First-principles data

N on O's site near the interface of amorphous Al2O3 on β-Ga2O3(-201), 3.3 Å into β-Ga2O3 from interface 1 by TASK (remark: one site in one model; one charge is only metastable; includes a wider rearrangement of the stack; an unsure charge correction; the same calculation in HSE06 missed its lab check) => (+5/+4) defect level above EV of β-Ga2O3 -0.38 eV
H interstitial near the a-SiO2/β-Ga2O3(010) interface, 5.3 Å into the β-Ga2O3 from interface 2, bonded to 1 O at charge +1, bonded to 1 O at charge -1 by HSE06 hybrid DFT (remark: one site in one model; the H stays a proton, with its electrons on the stack's own atoms; this method missed its lab check) => (+1/-1) defect level above EV of β-Ga2O3 4.19 eV, transition level below conduction band of β-Ga2O3 (+1/-1) 0.01 eV, (+1/-1) charge transition level above the a-SiO2 VBM 4.02 eV, EC − Et (+1/-1, a-SiO2) 3.45 eV